Computed values

As$_2$Se$_3$ (arsenic triselenide) (R$\bar{3}$m, rhombohedral), 2D slab, N = 2 layers | PBE+D3 | ionization potential 5.3 eV